{"formula": "dried a-SiO2 with strained, exposed Si atoms and 1.4 free OH groups per nm²", "case": "C atom (bonded to H, O and C) of intact adsorbed benzaldehyde, θ = 0.69 nm⁻²", "xc": "r²SCAN ΔSCF on r²SCAN+rVV10 geometries", "remark": "not checked against measurements; one small patch, and a learned potential made the glass; the surface is metastable, as it has a lower form; at best metastable, as a reacted form is lower; less sure, as electrons probably drifted into a level that the hole pulls down", "core-level C 1s binding-energy shift (relative to C bonded to H, O and C in gaseous benzaldehyde) [eV]": 0.64, "final-state (screening) part of the C 1s shift (relative to C bonded to H, O and C in gaseous benzaldehyde) [eV]": -1.48}